Calculated properties

amorphous In-Ga-Zn oxide (In:Ga:Zn = 2:1:3), Zn atom (bonded to 4 O; 2.48 Å from the defect) at interstitial H (charge -1; as H on metal; nearest metals In at 1.8 Å, Zn at 2.4 Å, Zn at 2.5 Å, In at 2.8 Å and Zn at 3.0 Å) | r²SCAN (remark: not checked against measurements; a learned potential made the glass; usually not the lowest form at this charge; without the cell's charged background, about 0.2 eV higher per unit of positive charge; with the core hole its sign may differ) | initial-state contribution to the Zn 1s binding energy shift from the average over Zn atoms in the defect-free film: 0.08 eV | Zn 1s BE shift (initial state only, same atom, defective minus pristine): -0.06 eV